Simulation summary

CuInAl4O8 (F-43m), neutral Al vacancy, 28-atom cell, from the pure elements
functional: SevenNet-l3i5 (machine-learned potential)
energy of formation: 6.9 eV

orthorhombic Cd₃ZnSe₂Te₂ (Amm2), As(Te) center, 1 out of 8
functional: DFT-LDA
calculated HOMO-LUMO energy gap ΔEHL: 0.000 eV

tetragonal Pd₆AlCd (P4/mmm)
functional: GGA-PBEsol
remark: doubtful: the cell and its end members may not have kept one structure
ΔE_mix vs. Pm3̄m Pd₃Cd and Pm3̄m Pd₃Al: 8.279 meV atom⁻¹

tetragonal In₆GaBi (P4/mmm), Sn(In) center (next to 4 Ga and 8 In), 1 out of 24
functional: HSE
remark: doubtful: the k-mesh, or the interpolation on it, may be too coarse
ΔE_sub: 0.4 eV